We ran rev-vdW-DF2 on CH3O on the (111) surface of iridium precovered with 2.9 PF3 species per nm² (surface cell area 1.03 nm²) and found that its adsorbate net charge from Bader charge analysis is -0.38 e, its work-function difference between the surface with and without the adsorbate is -0.32 eV and its highest harmonic vibrational frequency of the adsorbate is 3019 cm-1.
When MoBr4 adsorbed on Mo(110) precovered with 10.7 H per nm² (1.12 nm² cell) is calculated with rev-vdW-DF2 (remark: it may split as it lands), the adsorbate net charge from Bader charge analysis is -1.12 e, the work-function difference between the surface with and without the adsorbate is 0.12 eV and the highest harmonic vibrational frequency of the adsorbate is 260 cm-1.